Computed values

## otherwise H-saturated Si(110), reaction SiH2Cl* → SiH* + HCl(g) (elimination from an adsorbed fragment; the group's Cl leaves with one of its own H atoms) at two bonded surface atoms (Ge-SiH2Cl and Ge-H), cell cross-section 1.25 nm² parallel to the surface
r2SCAN+rVV10 results
remark: not checked against measurements
activation energy: 2.74 eV
activation energy of the reverse reaction starting from the adsorbed products: 0.04 eV
energetic span of the reaction path, desorption included (largest rise from any state to a later one): 2.98 eV

## SiO2 glass with six Si atoms per OH group (represented by Si36O75H6), reaction Si-O + H2O → Si-OH + H-O of one molecule with one Si-O bond, lowest identified by screening such bonds
PBE0-D3(BJ) on r2SCAN+rVV10 geometries results
remark: the same calculation in r2SCAN+rVV10 missed its lab check on reaction energies; the glass is a bond-switching model
overall reaction energy from the free gas molecule and guest-free glass to the product (negative if downhill): -0.82 eV

## clean (100) surface of TiN, trichloro(propyl)silane adsorbed, 1.16 nm² supercell, gas pressure 10 Pa
transition-state theory on optB88-vdW//r2SCAN+rVV10 results
remark: not checked against measurements
log₁₀ of the equilibrium fractional surface coverage of the undissociated molecule at 250 °C, reactions excluded: 0.0

## Ti-adsorbed NiAl(100) (CsCl prototype, Al-terminated, one adsorbate atom per supercell), A = 131 Å² per surface cell
DFT-r2SCAN results
average interfacial Al-Ti bond length (added atoms to substrate): 2.64 Å

## an O vacancy with added N near the interface of amorphous SiO2 on amorphous InGaZnO4, 1.6 Å into the amorphous SiO2 from interface 1
DFT-r2SCAN results
remark: one site in one model; a nearby site is lower; a lower state of another sort isn't counted; not checked against measurements
energy released on binding a free N atom, with the defect in charge state +1 both before and after: 5.17 eV

## 4H-SiC [P63mc], Mo_{C} defect, at the 2b Wyckoff position, CN = 4 (Si), d_avg = 1.88 Å, growth conditions most favourable for incorporation, Δμ(Mo) = -0.31 eV, Δμ(C) = -0.04 eV, zero = pure element
r2SCAN with HSE06 band edges results
remark: not converged with the cell's size; an unsure finite-size correction; not checked against measurements
formation energy E_f of the defect with charge +4 for a Fermi level at the top of the valence band: 5.27 eV
formation energy E_f of the defect with charge +3 for a Fermi level at the top of the valence band: 4.93 eV

## Si(111) capped by a monolayer of H, one on each topmost Si, etch step (*Si)SiH3 + HF(g) → *SiH + SiH3F(g) (HF breaking the last Si-Si back bond), simulation cell with a 1.15 nm² cross-section parallel to the surface
ωB97M-V//r2SCAN+rVV10 with a CCSD(T) cluster correction results
remark: not checked against measurements
binding energy of the reactant on the surface before reaction (negative if bound): -0.11 eV
ΔE_rxn (separated reactants → separated products): -0.95 eV
energy of the adsorbed products relative to the separated reactants, before desorption: -1.08 eV
energy to desorb the gaseous product: 0.12 eV

## the gas-phase reaction Pd(acac)2 → Pd(acac) + acac, acac: acetylacetonato
a collision-limit estimate on r2SCAN-D4//PBE0-D3(BJ) results
remark: not checked against measurements
upper limit of log10 k∞ (k∞ in s⁻¹) at 200 °C: -18.4
upper limit of log10 k∞ (k∞ in s⁻¹) at 300 °C: -11.3
upper limit of log10 k∞ (k∞ in s⁻¹) at 400 °C: -6.3